Simulation summary

At the GGA-PBEsol level, Ca2 O4 Si1(010) surface (space group C2/c, No. 15) (11.0 Å thick film) shows a surface energy of 0.64 J/m2.